Crystal  Space group  System  Method  Result
Cd₃HgZn₂Se₆  No. 8  -  PET-OMat-S (machine-learned potential)  θD from elastic constants 196.0 K
CoBiTe  No. 31  -  DFT (r2SCAN)  volume 22 A^3/atom
CsNaZn2P2  P4mm  -  DFT-PBEsol  elastic stiffness coefficient c13 10.88 GPa; elastic stiffness coefficient c33 26.83 GPa; elastic stiffness coefficient c44 4.70 GPa; Poisson's ratio (Hill) 0.287
NaLiTa2S4  P-3m1  -1.5% biaxial strain in the (0001) plane  PET-OMAD-S (machine-learned potential)  elastic strain energy 5.241 meV per atom; average in-plane normal stress (+ tensile, − compressive) -3.485 GPa